DFT results

gas-phase dissociation HfCp2Cl⁺ → HfCpCl + Cp⁺; ωB97M-V//ωB97X-D3(BJ) (remark: not checked against measurements; a ground state's spin is unsure; spin-contaminated); 0 K dissociation energy 6.95 eV
gas-phase dissociation SiF3(hfac)⁺ (rearranged) → SiF3⁺ + hfac, hfac: hexafluoroacetylacetonato; ωB97M-V//ωB97X-D3(BJ) (remark: not checked against measurements); 0 K dissociation energy 3.26 eV
the gas-phase dissociation Hf(SiH3)(OMe)3⁻ → Hf(SiH3)(OMe)2 + OCH3⁻; ωB97M-V//ωB97X-D3(BJ) (remark: not checked against measurements; the ion is at best metastable; a dipole-bound anion wouldn't show in this basis); 0 K dissociation energy 3.75 eV
gas-phase dissociation ZnMe(SiH3)⁻ → Zn(SiH3) + CH3⁻; ωB97M-V//ωB97X-D3(BJ) (remark: not checked against measurements; the ion is at best metastable); 0 K dissociation energy 2.90 eV
the gas-phase dissociation V(O)Me3⁻ → VMe3 + O⁻; ωB97M-V//ωB97X-D3(BJ) (remark: not checked against measurements; unsure, as CCSD(T) disagrees); 0 K dissociation energy 6.44 eV
gas-phase O-loss channel [POBr3]⁺ → [PBr3]⁺ + O; ωB97M-V//ωB97X-D3(BJ) (remark: not checked against measurements); 0 K dissociation energy 3.85 eV
Mg(NH2)⁻ formation by gas-phase elimination of atomic Br from MgBr(NH2)⁻; ωB97M-V//ωB97X-D3(BJ) (remark: not checked against measurements); 0 K dissociation energy 3.73 eV
gas-phase dissociation InMe2(NEt2)⁺ → InMe2 + NEt2⁺ (rearranged); ωB97M-V//ωB97X-D3(BJ) (remark: not checked against measurements); 0 K dissociation energy 1.01 eV
Co(OH) + O⁺ dissociation channel of isolated CoO(OH)⁺; ωB97M-V//ωB97X-D3(BJ) (remark: not checked against measurements; a ground state's spin is unsure; spin-contaminated); 0 K dissociation energy 7.45 eV
gas-phase dissociation MoCl(PMe3)2⁺ → MoCl(PMe3)⁺ + PMe3; ωB97M-V//ωB97X-D3(BJ) (remark: not checked against measurements); 0 K dissociation energy 2.19 eV
the gas-phase dissociation GaCl2(PH3)⁺ → GaCl(PH3)⁺ + Cl; ωB97M-V//ωB97X-D3(BJ) (remark: not checked against measurements); 0 K dissociation energy 3.91 eV
the gas-phase dissociation Ru(CO)4(thf)⁺ → Ru(CO)3(thf)⁺ + CO, thf: tetrahydrofuran; ωB97M-V//ωB97X-D3(BJ) (remark: not checked against measurements; far from the other functionals); 0 K dissociation energy 0.89 eV
gas-phase dissociation SiMe2(iBu)⁻ → SiMe(iBu)⁻ + CH3; ωB97M-V//ωB97X-D3(BJ) (remark: not checked against measurements); 0 K dissociation energy 3.18 eV
gas-phase dissociation 4-MeOC6H4NH2⁺ → C7H8NO (SMILES COc1ccc([NH])cc1) + H⁺, parent molecule: 4-methoxyaniline; ωB97M-V//ωB97X-D3(BJ) (remark: not checked against measurements); 0 K dissociation energy 10.24 eV
gas-phase dissociation Mo(NtBu)Br2⁻ → Mo(NtBu)Br + Br⁻; ωB97M-V//ωB97X-D3(BJ) (remark: not checked against measurements; a ground state's spin is unsure); 0 K dissociation energy 2.04 eV
the gas-phase dissociation Zr(NMe2)2(OH)⁻ → Zr(NMe2)2⁻ + OH; ωB97M-V//ωB97X-D3(BJ) (remark: not checked against measurements); 0 K dissociation energy 5.38 eV
gas-phase dissociation Ta(NtBu)(OH)2⁺ → Ta(NtBu)(OH) + OH⁺; ωB97M-V//ωB97X-D3(BJ) (remark: not checked against measurements; spin-contaminated); 0 K dissociation energy 11.50 eV
the gas-phase dissociation ReBr3⁻ → ReBr2 + Br⁻; ωB97M-V//ωB97X-D3(BJ) (remark: not checked against measurements); 0 K dissociation energy 2.13 eV
reaction TaCl2Br3⁺(g, rearranged) → TaClBr3(g) + Cl⁺(g); ωB97M-V//ωB97X-D3(BJ) (remark: not checked against measurements); 0 K dissociation energy 7.00 eV
gas-phase dissociation Ru(allyl)2(CO)⁺ → Ru(allyl)(CO)⁺ + allyl; ωB97M-V//ωB97X-D3(BJ) (remark: not checked against measurements); 0 K dissociation energy 2.99 eV
gas-phase Br-loss channel [BBr2]⁺ → [BBr]⁺ + Br; ωB97M-V//ωB97X-D3(BJ) (remark: not checked against measurements); 0 K dissociation energy 5.30 eV
Cr(O)H2⁻ formation by gas-phase elimination of atomic O from CrO2H2⁻; ωB97M-V//ωB97X-D3(BJ) (remark: not checked against measurements; unsure, as CCSD(T) disagrees; the double hybrid and the other functionals disagree); 0 K dissociation energy 5.70 eV
NBr2 + Cl⁺ dissociation channel of isolated NClBr2⁺; ωB97M-V//ωB97X-D3(BJ) (remark: not checked against measurements); 0 K dissociation energy 5.47 eV
gas-phase dissociation SiMe3(OCH2CF3)⁺ → SiMe2(OCH2CF3) + CH3⁺; ωB97M-V//ωB97X-D3(BJ) (remark: not checked against measurements); 0 K dissociation energy 4.41 eV